DFT results

[r²SCAN] Lu2ZrO5 (Cmcm): mean phonon frequency ⟨ω⟩ for Lu atoms = 145 cm-1, mean phonon frequency ⟨ω⟩ for Zr atoms = 233 cm-1, mean phonon frequency ⟨ω⟩ for O atoms = 425 cm-1
[r2SCAN+rVV10] Cs2GeS4 (C2/m): mean phonon frequency ⟨ω⟩ for Cs atoms = 56 cm-1, mean phonon frequency ⟨ω⟩ for Ge atoms = 208 cm-1, mean phonon frequency ⟨ω⟩ for S atoms = 223 cm-1
[r²SCAN] SrPbGeO4 (P212121): mean phonon frequency ⟨ω⟩ for Sr atoms = 138 cm-1, mean phonon frequency ⟨ω⟩ for Pb atoms = 84 cm-1, mean phonon frequency ⟨ω⟩ for Ge atoms = 296 cm-1, mean phonon frequency ⟨ω⟩ for O atoms = 404 cm-1
[r2SCAN+rVV10] AgInGeSe4 (I-4): mean phonon frequency ⟨ω⟩ for Ag atoms = 76 cm-1, mean phonon frequency ⟨ω⟩ for In atoms = 121 cm-1, mean phonon frequency ⟨ω⟩ for Ge atoms = 201 cm-1, mean phonon frequency ⟨ω⟩ for Se atoms = 147 cm-1
[r²SCAN] C49 ZrSi2: mean phonon frequency ⟨ω⟩ for Zr atoms = 194 cm-1, mean phonon frequency ⟨ω⟩ for Si atoms = 289 cm-1
[r2SCAN+U] Bi2CoMnO6 (C2/c): mean phonon frequency ⟨ω⟩ for Bi atoms = 99 cm-1, mean phonon frequency ⟨ω⟩ for Co atoms = 206 cm-1, mean phonon frequency ⟨ω⟩ for Mn atoms = 333 cm-1, mean phonon frequency ⟨ω⟩ for O atoms = 392 cm-1
[r2SCAN+rVV10] Nb4SiTe4 (Pbam): average phonon wavenumber = 182 cm-1, Θ_D from the first moment of the phonon DOS = 349 K, largest phonon DOS gap = 24 cm-1, ZPE = 33.8 meV/atom, heat capacity per unit mass at constant volume and 298 K = 0.228 J/g·K
[r2SCAN+rVV10] ordered InAs0.5P0.5 (P-4m2): mean phonon frequency ⟨ω⟩ for In atoms = 121 cm-1, mean phonon frequency ⟨ω⟩ for As atoms = 178 cm-1, mean phonon frequency ⟨ω⟩ for P atoms = 285 cm-1
[r²SCAN] rutile RhO2: mean phonon frequency ⟨ω⟩ for Rh atoms = 270 cm-1, mean phonon frequency ⟨ω⟩ for O atoms = 515 cm-1
[r²SCAN] BaSrZn2F8 (I-4): mean phonon frequency ⟨ω⟩ for Ba atoms = 111 cm-1, mean phonon frequency ⟨ω⟩ for Sr atoms = 142 cm-1, mean phonon frequency ⟨ω⟩ for Zn atoms = 184 cm-1, mean phonon frequency ⟨ω⟩ for F atoms = 255 cm-1
[r2SCAN+rVV10] Ba2GeSe4 (Ama2): mean phonon frequency ⟨ω⟩ for Ba atoms = 80 cm-1, mean phonon frequency ⟨ω⟩ for Ge atoms = 202 cm-1, mean phonon frequency ⟨ω⟩ for Se atoms = 128 cm-1
[r²SCAN] BaPtAsO6 (P312): mean phonon frequency ⟨ω⟩ for Ba atoms = 91 cm-1, mean phonon frequency ⟨ω⟩ for Pt atoms = 192 cm-1, mean phonon frequency ⟨ω⟩ for As atoms = 273 cm-1, mean phonon frequency ⟨ω⟩ for O atoms = 453 cm-1